rutile TiO2, (001) film strained 50% of the way to the lattice of IrO2, space group P42/mnm | DD-PBE0 on r2SCAN+rVV10 geometries (remark: not checked against measurements) | calculated VBM–CBM gap: 3.01 eV
gas-phase dissociative ionization e⁻ + GeCl3(OPh) → GeCl2(OPh) + Cl⁺ + 2 e⁻ | r2SCAN-D4//ωB97X-D3(BJ) (remark: not checked against measurements) | 0 K thermochemical threshold energy: 16.77 eV
Ir (Fm-3m), free-standing 0.95 nm thick (110) film, 7 atomic layers | r2SCAN (remark: not checked against measurements) | per-atom excess energy E_exc vs. bulk (0 K): 0.587 eV atom⁻¹ | (E − E_bulk)/A at 0 K (A the nominal surface area): 3.14 J m⁻²
loss of one Ru atom from Ru(NH3) to give NH3 in the gas phase | B2GP-PLYP-D3(BJ)//ωB97X-D3(BJ) (remark: not checked against measurements; a ground state's spin is unsure; an atom's spin-orbit lowering may be too small) | D_0: 0.39 eV
silicon, Zn_Si-As_Si, charge 0, spin 1/2, about Cs symmetry, nucleus: Si with 1 Zn at 2.34 Å and 3 Si at 2.34 Å, 3.96 Å from the atom with the most spin | HSE06 | local spin population from Voronoi analysis: 0.005 electrons | PAW-sphere s spin population of the atom: -0.001 electrons | PAW-sphere p spin population of the atom: 0.001 electrons | d-orbital spin population in the atom's PAW sphere: 0.002 electrons
Ge(100)-(2×1):Cl with one Cl on each dimer atom, etch step (*Ge)2(*GeCl)GeCl + H(g) → (*Ge)2GeHCl + *GeCl• (H• breaking the Ge-Ge dimer bond), 1.28 nm² slab cell | r2SCAN+rVV10 (remark: not checked against measurements) | E(product) − E(separated reactants): -1.46 eV
a-In-Ga-O (cation ratio In:Ga = 3:1), O atom (bonded to 2 In and 2 Ga at 1.89 to 2.35 Å), quenched structure 2, no defects | LAK on r2SCAN geometries (remark: such values missed their lab check; a learned potential made the glass) | ¹⁷O quadrupole coupling constant (C_Q): 3.70 MHz
the gas-phase dissociation AlEt → Al + C2H5 | B2GP-PLYP-D3(BJ)//ωB97X-D3(BJ) (remark: not checked against measurements) | D_0: 2.70 eV